When a (100) slab of HfAuAg in #129 (5.1 Å thick film) is calculated with HISS+SOC, the DOS within ~0.2 eV of E_F is 0.436 states/eV per atom.
When a (110) slab of TiMoSn in #139 (6.7 Å thick film) is calculated with GGA-PBEsol, the surface energy is 1.7 J/m^2.
When Ni substituting for Cu in AuCu3 in P63/mmc (1 in 18) is calculated with optB88-vdW, the DOS within ~0.4 eV of E_F is 0.342 states/eV per atom.
We ran r²SCAN on a Sn dopant on an As site (SnAs) (next to 1 Al, 1 Ga and 2 In) in InGaAlAs3 in #5 (1 out of 18) and found that its ΔE_sub is 2.0 eV.
When a (110) slab of MgScAu2 in #225 (14.0 Å thick film) is calculated with r²SCAN, the surface energy is 1.1 J/m^2.
We ran PBEsol+D3(BJ)+U on a (110) slab of DyAg2In in #225 (4.9 Å thick film) and found that its workfunction is 3.5 eV.
When ordered CdS0.6Te0.4 in #160 is calculated with GGA-PBEsol, the bulk modulus B_0 is 50 GPa.
We ran r2SCAN+rVV10 on YRh3Cu2 in #191 and found that its DOS within ~0.4 eV of E_F is 0.867 states/eV per atom.